NbSbF10 (P-1), (100) surface
functional: r2SCAN+rVV10
surface energy σ: 0.17 J/m2

Si13C14P(41-50) surface (R3, rhombohedral)
functional: r2SCAN meta-GGA
surface energy σ: 2.93 J/m2

In4C6Te5(0001) surface (R3m, rhombohedral)
functional: r2SCAN+rVV10
surface energy σ: 0.14 J/m2

Ni18Sc6Ge11(011) surface (Immm, orthorhombic), nonmagnetic calculation
functional: r2SCAN meta-GGA
surface energy σ: 1.72 J/m2

YZn2Ga (Cmcm), (100) surface
functional: r2SCAN meta-GGA
surface energy σ: 1.40 J/m2

Bi2Mg4K2TeSe(100) surface (P21, monoclinic)
functional: r2SCAN+rVV10
surface energy σ: 0.46 J/m2

Mg3H4O (R-3m), (0001) surface
functional: r2SCAN+rVV10
surface energy σ: 0.10 J/m2

cubic thulium dihydride(111) surface
functional: DFT (PBEsol)
surface energy σ: 0.98 J/m2

Zr4Pt2N (Fd-3m), (100) surface
functional: r2SCAN meta-GGA
surface energy σ: 2.07 J/m2

Sc4HO2 (P-42m), (211) surface
functional: r2SCAN+rVV10
surface energy σ: 1.09 J/m2

Cs2Te2S (Cc), (110) surface
functional: r2SCAN+rVV10
surface energy σ: 0.25 J/m2

CdAg2SiS4(001) surface (I-42m, tetragonal)
functional: r2SCAN meta-GGA
surface energy σ: 0.34 J/m2

HfCrSbO6(110) surface (P42nm, tetragonal)
functional: r2SCAN+U
surface energy σ: 1.36 J/m2

Cs2TiSnW2O8(AsO4)2 (P1), (001) surface
functional: r2SCAN meta-GGA
remark: may be polar
surface energy σ: 0.29 J/m2

HfY2O5(100) surface (Cmcm, orthorhombic)
functional: r2SCAN meta-GGA
surface energy σ: 0.97 J/m2

Ga6Ru9Fe2Ta(20-21) surface (P-31m, trigonal)
functional: r2SCAN meta-GGA
surface energy σ: 2.60 J/m2